Computed values

r²SCAN+rVV10 predicts that charge-compensated Cd-doped tetragonal HfO₂ (P42/nmc) with Cd on 3.12% of cation sites and vacancies on 1.56% of O sites (cell and ions relaxed to zero stress, single Hf₃₁CdO₆₃ SQS cell) (remark: not checked against measurements; the cell is held, and may deform if free) has an ε_∞ (mean) of 4.73. HSE06 hybrid DFT predicts that the P21/c monoclinic phase of ZrO₂ with Yb dopants at 12.5% of cation sites and charge-neutralizing O vacancies at 3.12% of sites (cell and ions relaxed to zero stress, single Zr₂₈Yb₄O₆₂ SQS cell) (remark: not checked against measurements) has an ε_∞ (mean) of 4.36. DFT (PBEsol) predicts that yttrium and gadolinium co-doped monoclinic HfO₂ (P21/c) on 6.25% and 6.25% of cation sites respectively, with 3.12% of O sites vacant for charge compensation (cell and ions relaxed to zero stress, single Hf₂₈Y₂Gd₂O₆₂ SQS cell) (remark: not checked against measurements) has an ε_∞ (mean) of 4.82. DFT (PBEsol) gives monoclinic (P21/c) ZrO2 with N on 3.12% of the anion sites and F on 3.12% of the anion sites (unstrained Zr₃₂O₆₀N₂F₂ supercell) (remark: not checked against measurements) an ε_∞ (mean) of 5.34.